Relaxed structures from a DFT study of H2 adsorbed on Ir(211) precovered with 9.1 O per nm²

They can include metastable forms and reference structures, such as a clean host or a free molecule. Learned potentials proposed many of the starting structures, and made any amorphous part.

A slab (H2Ir72O10), relaxed in rev-vdW-DF2 with the first 36 atoms held:
84
Lattice="10.5678 0 0 -2.1136 10.3543 0 0 0 25" pbc="T T F"
Ir 9.511 0.863 6
Ir 7.397 2.589 6
Ir 5.284 4.314 6
Ir 3.17 6.04 6
Ir 1.057 7.766 6
Ir -1.057 9.492 6
Ir 3.523 0 6.788
Ir 1.409 1.726 6.788
Ir -0.705 3.451 6.788
Ir 7.75 5.177 6.788
Ir 5.636 6.903 6.788
Ir 3.523 8.629 6.788
Ir 5.988 0.863 7.575
Ir 3.875 2.589 7.575
Ir 1.761 4.314 7.575
Ir -0.352 6.04 7.575
Ir 8.102 7.766 7.575
Ir 5.988 9.492 7.575
Ir 0 0 8.363
Ir 8.454 1.726 8.363
Ir 6.341 3.451 8.363
Ir 4.227 5.177 8.363
Ir 2.114 6.903 8.363
Ir 0 8.629 8.363
Ir 2.466 0.863 9.151
Ir 0.352 2.589 9.151
Ir 8.806 4.314 9.151
Ir 6.693 6.04 9.151
Ir 4.579 7.766 9.151
Ir 2.466 9.492 9.151
Ir 7.045 0 9.938
Ir 4.932 1.726 9.938
Ir 2.818 3.451 9.938
Ir 0.705 5.177 9.938
Ir -1.409 6.903 9.938
Ir 7.045 8.629 9.938
Ir 9.512 0.852 10.691
Ir 7.388 2.59 10.71
Ir 5.272 4.297 10.724
Ir 3.152 6.034 10.719
Ir 1.05 7.755 10.695
Ir -1.059 9.464 10.72
Ir 7.754 5.185 11.433
Ir 1.4 1.698 11.503
Ir 9.853 3.419 11.502
Ir 5.635 6.891 11.454
Ir 3.49 8.623 11.524
Ir 1.391 10.342 11.482
Ir 6.003 0.887 12.294
Ir 3.879 2.603 12.277
Ir 1.762 4.305 12.288
Ir -0.365 5.996 12.289
Ir 8.099 7.74 12.303
Ir 5.987 9.493 12.28
Ir 8.474 1.684 13.031
Ir 4.193 5.174 13.145
Ir 2.11 6.811 13.109
Ir -0.083 8.616 13.129
Ir -2.094 10.336 13.073
Ir 6.323 3.405 13.165
Ir 2.437 0.838 13.841
Ir 8.787 4.311 13.805
Ir 4.625 7.805 13.794
Ir 0.344 2.5 13.918
Ir 6.709 6.014 13.874
Ir 2.616 9.607 13.948
O 1.39 8.113 14.465
Ir 5.075 10.347 14.649
Ir 4.895 1.803 14.657
Ir 2.779 3.511 14.666
Ir 0.709 5.148 14.661
Ir 9.133 6.918 14.686
Ir 7.153 8.696 14.672
H 9.643 3.147 14.927
O 7.047 4.252 14.882
O 4.885 6.122 14.86
O 3.634 0.26 15.365
H 0.323 1.818 15.366
O 6.389 1.278 15.817
O 4.188 3.074 15.912
O 1.95 4.602 16.028
O -0.194 6.246 15.985
O 6.305 9.826 16.012
O 8.286 7.978 16.058

A slab (H2Ir72O10), relaxed in rev-vdW-DF2 with the first 36 atoms held:
84
Lattice="10.5678 0 0 -2.1136 10.3543 0 0 0 25" pbc="T T F"
Ir 9.511 0.863 6
Ir 7.397 2.589 6
Ir 5.284 4.314 6
Ir 3.17 6.04 6
Ir 1.057 7.766 6
Ir -1.057 9.492 6
Ir 3.523 0 6.788
Ir 1.409 1.726 6.788
Ir -0.705 3.451 6.788
Ir 7.75 5.177 6.788
Ir 5.636 6.903 6.788
Ir 3.523 8.629 6.788
Ir 5.988 0.863 7.575
Ir 3.875 2.589 7.575
Ir 1.761 4.314 7.575
Ir -0.352 6.04 7.575
Ir 8.102 7.766 7.575
Ir 5.988 9.492 7.575
Ir 0 0 8.363
Ir 8.454 1.726 8.363
Ir 6.341 3.451 8.363
Ir 4.227 5.177 8.363
Ir 2.114 6.903 8.363
Ir 0 8.629 8.363
Ir 2.466 0.863 9.151
Ir 0.352 2.589 9.151
Ir 8.806 4.314 9.151
Ir 6.693 6.04 9.151
Ir 4.579 7.766 9.151
Ir 2.466 9.492 9.151
Ir 7.045 0 9.938
Ir 4.932 1.726 9.938
Ir 2.818 3.451 9.938
Ir 0.705 5.177 9.938
Ir -1.409 6.903 9.938
Ir 7.045 8.629 9.938
Ir 9.52 0.846 10.71
Ir 7.374 2.579 10.711
Ir 5.283 4.308 10.721
Ir 3.162 6.022 10.702
Ir 1.039 7.767 10.708
Ir -1.07 9.477 10.704
Ir 7.757 5.187 11.43
Ir 1.404 1.694 11.522
Ir 9.855 3.426 11.509
Ir 5.628 6.89 11.454
Ir 3.501 8.62 11.498
Ir 1.393 10.347 11.476
Ir 5.99 0.871 12.267
Ir 3.888 2.618 12.307
Ir 1.761 4.311 12.294
Ir -0.35 6.034 12.283
Ir 8.079 7.738 12.304
Ir 5.979 9.494 12.288
Ir 8.463 1.707 13.044
Ir 10.474 0.002 13.108
Ir 4.175 5.176 13.134
Ir 2.085 6.934 13.071
Ir 0.015 8.546 13.131
Ir 6.34 3.396 13.174
Ir 8.782 4.345 13.764
Ir 4.561 7.805 13.797
Ir 2.569 0.965 13.908
Ir 0.297 2.608 13.942
Ir 6.682 6.011 13.859
Ir 2.503 9.434 13.865
O -0.796 9.849 14.473
Ir 5.04 1.673 14.649
Ir 7.162 0.019 14.663
Ir 2.735 3.532 14.659
Ir 0.734 5.273 14.652
Ir 9.134 6.894 14.686
Ir 7.043 8.596 14.686
O 4.842 6.12 14.848
O 7.088 4.235 14.885
O 3.788 0.121 15.362
H 0.177 1.795 15.393
H -0.34 2.672 15.48
O 4.178 3 15.8
O 6.441 1.282 15.921
O 1.982 4.649 16.015
O -0.141 6.341 15.999
O 6.274 9.759 16.02
O 8.143 7.81 16.069

A slab (H2Ir72O10), relaxed in rev-vdW-DF2 with the first 36 atoms held:
84
Lattice="10.5678 0 0 -2.1136 10.3543 0 0 0 25" pbc="T T F"
Ir 9.511 0.863 6
Ir 7.397 2.589 6
Ir 5.284 4.314 6
Ir 3.17 6.04 6
Ir 1.057 7.766 6
Ir -1.057 9.492 6
Ir 3.523 0 6.788
Ir 1.409 1.726 6.788
Ir -0.705 3.451 6.788
Ir 7.75 5.177 6.788
Ir 5.636 6.903 6.788
Ir 3.523 8.629 6.788
Ir 5.988 0.863 7.575
Ir 3.875 2.589 7.575
Ir 1.761 4.314 7.575
Ir -0.352 6.04 7.575
Ir 8.102 7.766 7.575
Ir 5.988 9.492 7.575
Ir 0 0 8.363
Ir 8.454 1.726 8.363
Ir 6.341 3.451 8.363
Ir 4.227 5.177 8.363
Ir 2.114 6.903 8.363
Ir 0 8.629 8.363
Ir 2.466 0.863 9.151
Ir 0.352 2.589 9.151
Ir 8.806 4.314 9.151
Ir 6.693 6.04 9.151
Ir 4.579 7.766 9.151
Ir 2.466 9.492 9.151
Ir 7.045 0 9.938
Ir 4.932 1.726 9.938
Ir 2.818 3.451 9.938
Ir 0.705 5.177 9.938
Ir -1.409 6.903 9.938
Ir 7.045 8.629 9.938
Ir 9.5 0.849 10.725
Ir 7.393 2.57 10.7
Ir 5.267 4.306 10.7
Ir 3.159 6.027 10.725
Ir 1.052 7.747 10.7
Ir -1.074 9.483 10.7
Ir 1.396 1.724 11.457
Ir 9.864 3.438 11.457
Ir 7.738 5.162 11.495
Ir 5.623 6.901 11.457
Ir 3.523 8.615 11.457
Ir 1.397 10.34 11.494
Ir 5.988 0.87 12.296
Ir 3.882 2.589 12.296
Ir 1.764 4.317 12.307
Ir -0.353 6.047 12.296
Ir 8.109 7.766 12.296
Ir 5.991 9.495 12.308
Ir 8.409 1.706 13.149
Ir 6.34 3.45 13.055
Ir 4.216 5.128 13.149
Ir 2.068 6.883 13.148
Ir -0.001 8.627 13.055
Ir 8.443 10.306 13.149
Ir 2.508 0.855 13.806
Ir 8.791 4.354 13.808
Ir 6.734 6.032 13.807
Ir 2.451 9.531 13.805
Ir 0.357 2.594 13.864
Ir 4.584 7.771 13.864
Ir 4.947 1.745 14.658
Ir 2.806 3.467 14.68
Ir 0.724 5.169 14.68
Ir -1.394 6.925 14.657
Ir 7.034 8.645 14.681
Ir 4.949 10.346 14.68
O 0.787 0.805 14.849
O 9.086 2.658 14.849
O 5.014 5.983 14.849
O 2.745 7.835 14.848
O 6.235 1.172 15.97
O 4.128 2.891 15.971
O -0.096 6.361 15.964
O 8.358 8.073 15.97
O 1.889 4.471 16.055
O 6.116 9.649 16.054
H 0.729 8.93 17.054
H 0.871 9.656 17.191

A slab (H2Ir72O10), relaxed in rev-vdW-DF2 with the first 36 atoms held:
84
Lattice="10.5678 0 0 -2.1136 10.3543 0 0 0 25" pbc="T T F"
Ir 9.511 0.863 6
Ir 7.397 2.589 6
Ir 5.284 4.314 6
Ir 3.17 6.04 6
Ir 1.057 7.766 6
Ir -1.057 9.492 6
Ir 3.523 0 6.788
Ir 1.409 1.726 6.788
Ir -0.705 3.451 6.788
Ir 7.75 5.177 6.788
Ir 5.636 6.903 6.788
Ir 3.523 8.629 6.788
Ir 5.988 0.863 7.575
Ir 3.875 2.589 7.575
Ir 1.761 4.314 7.575
Ir -0.352 6.04 7.575
Ir 8.102 7.766 7.575
Ir 5.988 9.492 7.575
Ir 0 0 8.363
Ir 8.454 1.726 8.363
Ir 6.341 3.451 8.363
Ir 4.227 5.177 8.363
Ir 2.114 6.903 8.363
Ir 0 8.629 8.363
Ir 2.466 0.863 9.151
Ir 0.352 2.589 9.151
Ir 8.806 4.314 9.151
Ir 6.693 6.04 9.151
Ir 4.579 7.766 9.151
Ir 2.466 9.492 9.151
Ir 7.045 0 9.938
Ir 4.932 1.726 9.938
Ir 2.818 3.451 9.938
Ir 0.705 5.177 9.938
Ir -1.409 6.903 9.938
Ir 7.045 8.629 9.938
Ir 9.518 0.849 10.715
Ir 7.387 2.588 10.694
Ir 5.281 4.31 10.708
Ir 3.155 6.027 10.729
Ir 1.041 7.765 10.717
Ir -1.063 9.464 10.73
Ir 7.739 5.167 11.44
Ir 5.636 6.891 11.442
Ir 3.517 0.005 11.455
Ir 1.395 1.719 11.472
Ir 9.846 3.427 11.495
Ir 3.524 8.62 11.468
Ir 5.998 0.862 12.282
Ir 3.879 2.605 12.3
Ir 1.755 4.316 12.287
Ir -0.36 6.012 12.296
Ir 8.083 7.728 12.307
Ir 6.002 9.489 12.293
Ir 8.457 1.686 13.083
Ir 6.322 3.39 13.123
Ir 4.166 5.171 13.145
Ir 2.105 6.881 13.129
Ir 8.438 10.343 13.123
Ir -0.031 8.573 13.233
Ir 2.502 0.931 13.808
Ir 8.779 4.33 13.767
Ir 4.618 7.769 13.78
Ir 2.552 9.511 13.81
Ir 0.322 2.587 13.948
Ir 6.662 5.993 13.905
H 9.405 1.895 14.586
O -0.783 9.899 14.634
Ir 4.912 10.353 14.649
Ir 4.918 1.641 14.656
Ir 2.755 3.456 14.65
Ir 0.664 5.132 14.666
Ir 9.056 6.846 14.706
O 1.431 8.101 14.65
Ir 7.062 8.571 14.666
O 7.062 4.199 14.862
O 4.828 6.068 14.873
H 0.356 2.216 15.502
O 4.076 2.816 15.921
O 6.237 9.804 15.919
O 6.152 1.06 16.019
O 1.983 4.597 15.99
O -0.264 6.154 16.011
O 8.133 7.824 16.097

A slab (H2Ir72O10), relaxed in rev-vdW-DF2 with the first 36 atoms held:
84
Lattice="10.5678 0 0 -2.1136 10.3543 0 0 0 25" pbc="T T F"
Ir 9.511 0.863 6
Ir 7.397 2.589 6
Ir 5.284 4.314 6
Ir 3.17 6.04 6
Ir 1.057 7.766 6
Ir -1.057 9.492 6
Ir 3.523 0 6.788
Ir 1.409 1.726 6.788
Ir -0.705 3.451 6.788
Ir 7.75 5.177 6.788
Ir 5.636 6.903 6.788
Ir 3.523 8.629 6.788
Ir 5.988 0.863 7.575
Ir 3.875 2.589 7.575
Ir 1.761 4.314 7.575
Ir -0.352 6.04 7.575
Ir 8.102 7.766 7.575
Ir 5.988 9.492 7.575
Ir 0 0 8.363
Ir 8.454 1.726 8.363
Ir 6.341 3.451 8.363
Ir 4.227 5.177 8.363
Ir 2.114 6.903 8.363
Ir 0 8.629 8.363
Ir 2.466 0.863 9.151
Ir 0.352 2.589 9.151
Ir 8.806 4.314 9.151
Ir 6.693 6.04 9.151
Ir 4.579 7.766 9.151
Ir 2.466 9.492 9.151
Ir 7.045 0 9.938
Ir 4.932 1.726 9.938
Ir 2.818 3.451 9.938
Ir 0.705 5.177 9.938
Ir -1.409 6.903 9.938
Ir 7.045 8.629 9.938
Ir 9.505 0.851 10.733
Ir 7.388 2.57 10.706
Ir 5.275 4.303 10.69
Ir 3.148 6.032 10.716
Ir 1.051 7.745 10.703
Ir -1.079 9.482 10.707
Ir 1.41 1.74 11.447
Ir 9.854 3.439 11.459
Ir 7.73 5.169 11.508
Ir 5.616 6.892 11.486
Ir 3.526 8.609 11.472
Ir 1.401 10.329 11.496
Ir 5.988 0.865 12.301
Ir 3.874 2.585 12.286
Ir 1.756 4.312 12.302
Ir -0.355 6.047 12.299
Ir 8.106 7.782 12.278
Ir 6.004 9.506 12.299
Ir 8.407 1.708 13.145
Ir 6.316 3.479 13.073
Ir 4.225 5.14 13.057
Ir -0.009 8.619 13.06
Ir 2.096 6.883 13.159
Ir 8.435 10.303 13.197
Ir 2.492 0.857 13.794
Ir 8.785 4.365 13.803
Ir 6.679 5.99 13.843
Ir 2.448 9.524 13.811
Ir 0.372 2.591 13.862
Ir 4.566 7.724 13.863
Ir 6.997 0.057 14.67
Ir 4.944 1.748 14.661
Ir 2.864 3.533 14.667
Ir 0.736 5.173 14.678
Ir -1.345 6.916 14.665
Ir 7.069 8.582 14.665
O 9.094 2.668 14.837
O 0.791 0.817 14.878
O 2.742 7.836 14.879
O 5.801 6.981 15.346
O 8.479 8.133 15.935
O 6.244 9.86 15.891
O 6.143 1.118 16.04
O 4.16 2.936 15.96
O 1.935 4.508 16.044
O -0.093 6.301 16.002
H 0.173 9.506 17.038
H 0.904 9.625 17.176

A slab (H2Ir72O10), relaxed in rev-vdW-DF2 with the first 36 atoms held:
84
Lattice="10.5678 0 0 -2.1136 10.3543 0 0 0 25" pbc="T T F"
Ir 9.511 0.863 6
Ir 7.397 2.589 6
Ir 5.284 4.314 6
Ir 3.17 6.04 6
Ir 1.057 7.766 6
Ir -1.057 9.492 6
Ir 3.523 0 6.788
Ir 1.409 1.726 6.788
Ir -0.705 3.451 6.788
Ir 7.75 5.177 6.788
Ir 5.636 6.903 6.788
Ir 3.523 8.629 6.788
Ir 5.988 0.863 7.575
Ir 3.875 2.589 7.575
Ir 1.761 4.314 7.575
Ir -0.352 6.04 7.575
Ir 8.102 7.766 7.575
Ir 5.988 9.492 7.575
Ir 0 0 8.363
Ir 8.454 1.726 8.363
Ir 6.341 3.451 8.363
Ir 4.227 5.177 8.363
Ir 2.114 6.903 8.363
Ir 0 8.629 8.363
Ir 2.466 0.863 9.151
Ir 0.352 2.589 9.151
Ir 8.806 4.314 9.151
Ir 6.693 6.04 9.151
Ir 4.579 7.766 9.151
Ir 2.466 9.492 9.151
Ir 7.045 0 9.938
Ir 4.932 1.726 9.938
Ir 2.818 3.451 9.938
Ir 0.705 5.177 9.938
Ir -1.409 6.903 9.938
Ir 7.045 8.629 9.938
Ir 9.509 0.857 10.704
Ir 7.397 2.568 10.701
Ir 5.261 4.312 10.716
Ir 3.157 6.028 10.699
Ir 1.05 7.746 10.734
Ir -1.073 9.472 10.719
Ir 9.859 3.445 11.446
Ir 1.405 10.352 11.444
Ir 1.406 1.717 11.467
Ir 7.735 5.157 11.476
Ir 5.629 6.89 11.464
Ir 3.514 8.619 11.468
Ir 5.998 0.867 12.291
Ir 3.867 2.585 12.302
Ir 1.738 4.285 12.31
Ir -0.345 6.049 12.295
Ir 8.119 7.772 12.303
Ir 5.997 9.501 12.293
Ir 8.4 1.719 13.131
Ir 6.311 3.477 13.06
Ir 2.101 6.881 13.143
Ir 8.415 10.293 13.126
Ir 4.252 5.136 13.173
Ir 0.02 8.588 13.151
Ir 8.781 4.323 13.79
Ir 6.728 6.014 13.785
Ir 4.607 7.808 13.791
Ir 2.479 9.534 13.782
Ir 2.49 0.872 13.909
Ir 0.342 2.592 13.878
O 3.472 6.395 14.616
Ir 4.973 1.829 14.658
Ir 2.821 3.44 14.692
Ir 0.691 5.148 14.681
Ir 9.137 6.84 14.664
Ir 6.989 8.566 14.666
Ir 4.901 10.3 14.657
O 0.679 0.82 14.818
O 9.08 2.64 14.853
O 0.774 9.449 14.877
O 6.245 1.147 15.945
O 4.126 2.898 16.022
O -0.181 6.252 16.008
O 8.262 7.966 15.974
O 6.113 9.644 16.013
O 1.846 4.41 16.051
H 5.726 5.101 16.655
H 6.197 5.673 16.803

A slab (H2Ir72O10), relaxed in rev-vdW-DF2 with the first 36 atoms held:
84
Lattice="10.5678 0 0 -2.1136 10.3543 0 0 0 25" pbc="T T F"
Ir 9.511 0.863 6
Ir 7.397 2.589 6
Ir 5.284 4.314 6
Ir 3.17 6.04 6
Ir 1.057 7.766 6
Ir -1.057 9.492 6
Ir 3.523 0 6.788
Ir 1.409 1.726 6.788
Ir -0.705 3.451 6.788
Ir 7.75 5.177 6.788
Ir 5.636 6.903 6.788
Ir 3.523 8.629 6.788
Ir 5.988 0.863 7.575
Ir 3.875 2.589 7.575
Ir 1.761 4.314 7.575
Ir -0.352 6.04 7.575
Ir 8.102 7.766 7.575
Ir 5.988 9.492 7.575
Ir 0 0 8.363
Ir 8.454 1.726 8.363
Ir 6.341 3.451 8.363
Ir 4.227 5.177 8.363
Ir 2.114 6.903 8.363
Ir 0 8.629 8.363
Ir 2.466 0.863 9.151
Ir 0.352 2.589 9.151
Ir 8.806 4.314 9.151
Ir 6.693 6.04 9.151
Ir 4.579 7.766 9.151
Ir 2.466 9.492 9.151
Ir 7.045 0 9.938
Ir 4.932 1.726 9.938
Ir 2.818 3.451 9.938
Ir 0.705 5.177 9.938
Ir -1.409 6.903 9.938
Ir 7.045 8.629 9.938
Ir 9.506 0.85 10.69
Ir 7.382 2.588 10.704
Ir 5.273 4.299 10.727
Ir 3.145 6.025 10.725
Ir 1.048 7.754 10.698
Ir -1.06 9.465 10.72
Ir 7.75 5.187 11.438
Ir 5.634 6.894 11.449
Ir 1.408 1.696 11.485
Ir 9.846 3.426 11.478
Ir 3.495 8.624 11.521
Ir 1.394 10.341 11.478
Ir 5.998 0.884 12.295
Ir 3.883 2.606 12.278
Ir 1.767 4.319 12.296
Ir -0.368 6.01 12.297
Ir 8.1 7.749 12.304
Ir 5.986 9.497 12.285
Ir 0.014 0.005 13.088
Ir 8.483 1.698 13.063
Ir 2.105 6.829 13.114
Ir -0.08 8.623 13.138
Ir 6.323 3.405 13.166
Ir 4.192 5.178 13.156
Ir 0.342 2.56 13.764
Ir 8.798 4.284 13.768
Ir 4.623 7.8 13.793
Ir 2.393 0.862 13.858
Ir 6.682 6.027 13.877
Ir 2.583 9.581 13.937
O 1.368 8.084 14.503
Ir 4.895 1.796 14.652
Ir 2.743 3.471 14.664
Ir 0.637 5.077 14.674
Ir 9.101 6.914 14.677
Ir 7.15 8.706 14.671
Ir 5.056 10.349 14.653
O 7.104 4.249 14.872
O 4.868 6.112 14.878
O 3.609 0.265 15.345
O 6.36 1.252 15.84
O 4.163 3.063 15.904
O -0.257 6.17 15.986
O 6.296 9.832 16.009
O 1.825 4.452 16.056
O 8.277 7.98 16.058
H 9.984 1.731 17.545
H -0.061 2.268 17.615
